DFT results

LDA gives PdS3Si [C2/m] (ε_[010] = -2.25%, uniaxial) an energy relative to the unstrained cell of 4.347 meV/atom and a uniaxial stress, positive in tension of -3.189 GPa.
r²SCAN gives Ag2CdSiTe4 [I-42m] (in the Ag2CdGeTe4 lattice) a calculated smallest direct gap of 0.587 eV.
PET-MAD-S 1.6+D3(BJ) (machine-learned potential) gives Al2SeTe3Zn [P1] a lowest optical phonon at the zone centre (negative if imaginary) of 67.13 cm⁻¹.
PET-MAD-S 1.6 (machine-learned potential) predicts that Al5As3N2 [Imm2] (in the Ga5N2As3 lattice) (remark: without LO-TO splitting) has a highest zone-center phonon of 678 cm-1.
r²SCAN predicts that CdGeO4Pb [Pmc2_1] (remark: without LO-TO splitting) has a highest zone-center phonon of 541 cm-1.
PBEsol gives Mn3Sn2Al [Cmmm] (remark: not the ground state) a formation energy of 0.12 eV/atom.
OFR2 gives the platinum rhodium boride PtRhB2 [I-4m2] (1.5 GPa) a volume of 13.3 Å³/atom.
PET-OMat-S (machine-learned potential) gives the Nb-Ir-Co compound NbIrCo [P6_3/mmc] (ε_[11-20] = +1.2%, uniaxial) a lowest optical phonon at the zone centre (negative if imaginary) of 94.37 cm⁻¹.